Computed values

Formula & Space group & System & Functional & Result \\
\hline
Sc3Pt7Si4 & P-1 & Hf substituting for Sc (16-fold site), 1 in 6 & mBEEF & electronic density of states near the Fermi level (within about 0.4 eV) 0.453 states/eV per atom \\
rhombohedral Fe₃Ga₂(10-11) surface & R-3m, rhombohedral & 4.2-Å-thick slab & r²SCAN & nearest-neighbor distance averaged over all atoms 2.430 Å; distance between the top and bottom atomic planes of the slab 3.677 Å; shortest interatomic distance 2.378 Å \\